Within r²SCAN, Ba_Rb in F₅KORb₂V (space group I4mm, no. 107) (1-in-6 replacement) (remark: doubtful: the moment doesn't fit the electron count, so bands are partly filled on this k-mesh) is found to have a net spin moment of the cell of 2.638 μB and a largest spin moment on one atom of 1.003 μB. Within HSE, a neutral Mg vacancy (site 2 of 2) in MgBeSe2 (space group Cm) (48-atom cell, from the pure elements) is found to have a formation energy of 5.12 eV. Ca3Zn9In2Ga (space group Fmm2) was studied in r²SCAN, where its formation energy equals -0.28 eV/atom. Within AM05, IrLa₃O₇ (space group Cmcm, no. 63) is found to have a magnetic moment of 0.18 μB/atom. Within r²SCAN+SOC, Ag₇Ga₂In₂Sn (space group Cmmm, no. 65) is found to have a density of states within about 0.4 eV of the Fermi level of 0.294 states/eV per atom. Neutral V_Ba in AuBa₂F₂Te₂ (space group P4̄m2, no. 115) (relative to the pure elements, supercell of 28 atoms) was studied in mBEEF (remark: doubtful: it includes the strain energy of another functional's geometry), where its formation energy equals 5.60 eV. The (0001) surface of MnNi₉Pt₂ (space group P3̄m1, no. 164) (6.2 Å thick layer) was studied in PBEsol+SOC, where its magnetic moment equals 0.84 μB/atom. Within r²SCAN, Ga_In in InLa₄Te₃ (space group I4/mmm, no. 139) (1-in-4 replacement) is found to have a density of states within about 0.4 eV of the Fermi level of 0.454 states/eV per atom.